Computed values

At the RPBE ΔSCF on r2SCAN+rVV10 geometries level, an O atom (in C3H7O; bonded to C, and to Ti of the surface) of the adsorbed product of the step Ti(OiPr)4 → Ti(OiPr)3* + OiPr* on clean TiN(100) slab (θ = 0.86 nm⁻²) (remark: its lab check passed, but had no case like this; not fully relaxed in its magnetic state; the product may have lower forms; the hole is probably overscreened in this small cell) shows a BE(O 1s) relative to the Fermi edge with single-line experimental calibration of 531.20 eV.